Simulation summary

Task: estimate the LAK on r2SCAN geometries result for an O atom (bonded to 1 In, 1 Ga and 2 Zn; 2.83 Å from the defect) at an O vacancy (charge +2; the missing O was bonded to 1 In, 2 Ga and 1 Zn; nearest metals Ga at 1.9 Å, Ga at 2.0 Å, Zn at 2.1 Å, In at 2.5 Å and Zn at 3.7 Å) in underdense amorphous InGaZnO₄ of density 5.24 g/cm³ (remark: such values missed their lab check; a learned potential made the glass; includes a lasting rearrangement of the glass).
Answer: ¹⁷O quadrupolar coupling constant C_Q -3.56 MHz